When ordered Sn₀.₅Si₀.₁₂₅Ge₀.₃₇₅ (Cm, #8) (+0.5% uniaxial strain along [001]) is calculated with r2SCANh, the calculated E_gap is 0.20 eV.

We ran HSEsol+SOC on Ru₃RhSn₈ (P422, #89) (+2% biaxial strain in the (100) plane) and found that its calculated E_gap is 0.00 eV.